Simulation summary

gas-phase proton-transfer reaction Sc(OH)Br₂ + H₂O → Sc(OH)₂Br + HBr by ωB97X-D3(BJ) -> interatomic distance R(Sc-O) of the newly created bond in the first product 1.85 Å, Mayer bond order (MBO) of the newly formed Sc–O bond in the first product 0.98, Hirshfeld charge of Sc in the first product 0.78 e, length of the new hydrogen–bromine bond in the second reaction product 1.42 Å, Mayer bond order (MBO) of the newly formed H–Br bond in the second product 0.99